Simulation summary

1. La₂ScZrSb₄ (space group No. 10): r²SCAN+rVV10 ε″ (interband, 0.5 eV) 4.4, ε″ (interband, 0.75 eV) 6.8, ε″ (interband, 1 eV) 8.6, ε″ (interband, 1.25 eV) 9.9, ε″ (interband, 1.5 eV) 13, ε″ (interband, 2 eV) 15
2. Ti₃V₂P₃ (space group No. 193): r2SCAN ε″ (interband, 3 eV) 12, ε″ (interband, 5 eV) 10
3. AuBi₂ (space group No. 205): r²SCAN+rVV10 ε″ (interband, 3 eV) 15, ε″ (interband, 5 eV) 4.8
4. PdGaSn3 (space group C2/m): r2SCAN ε″ (interband, 3 eV) 14, ε″ (interband, 5 eV) 4.7
5. Ag6Au2Sb (space group Immm): r2SCAN ε″ (interband, 3 eV) 6.4, ε″ (interband, 5 eV) 4.4
6. Pt2Si3 (space group Pnma): r2SCAN ε″ (interband, 3 eV) 13, ε″ (interband, 5 eV) 13
7. Pd2V3TeS6 (space group P-62m): r2SCAN ε″ (interband, 3 eV) 8.6, ε″ (interband, 5 eV) 11
8. Sc₅TiN₆ (space group No. 12): r2SCAN ε″ (interband, 0.5 eV) 4.8, ε″ (interband, 0.75 eV) 1.3, ε″ (interband, 1 eV) 0.59, ε″ (interband, 1.25 eV) 0.31, ε″ (interband, 1.5 eV) 0.15, ε″ (interband, 2 eV) 0.45
9. Zr₆Cu₁₆Al₇ (space group No. 225): r2SCAN ε″ (interband, 3 eV) 12, ε″ (interband, 5 eV) 11
10. Sc₆Ge₂SiSe₃ (space group No. 12): r2SCAN ε″ (interband, 0.5 eV) 13, ε″ (interband, 0.75 eV) 15, ε″ (interband, 1 eV) 14, ε″ (interband, 1.25 eV) 17, ε″ (interband, 1.5 eV) 18, ε″ (interband, 2 eV) 13
11. Ca₂MgZn₄Ge₃ (space group No. 115): r2SCAN ε″ (interband, 3 eV) 21, ε″ (interband, 5 eV) 6.3
12. Mg₃Ni₂Ge (space group No. 227): r2SCAN ε″ (interband, 0.5 eV) 19, ε″ (interband, 0.75 eV) 38, ε″ (interband, 1 eV) 38, ε″ (interband, 1.25 eV) 36, ε″ (interband, 1.5 eV) 36, ε″ (interband, 2 eV) 21
13. Mg₂RhPd₂Zn₅ (space group No. 127): r2SCAN ε″ (interband, 0.5 eV) 77, ε″ (interband, 0.75 eV) 37, ε″ (interband, 1 eV) 20, ε″ (interband, 1.25 eV) 14, ε″ (interband, 1.5 eV) 14, ε″ (interband, 2 eV) 20
14. Ba₃Mg₄Ag₄ (space group No. 71): r2SCAN ε″ (interband, 0.5 eV) 104, ε″ (interband, 0.75 eV) 58, ε″ (interband, 1 eV) 42, ε″ (interband, 1.25 eV) 27, ε″ (interband, 1.5 eV) 17, ε″ (interband, 2 eV) 10
15. NpCu₂Ge₂ (space group No. 139): r2SCAN ε″ (interband, 3 eV) 14, ε″ (interband, 5 eV) 11
16. La₃GaI₃ (space group No. 214): r²SCAN+rVV10 ε″ (interband, 3 eV) 4.9, ε″ (interband, 5 eV) 3.1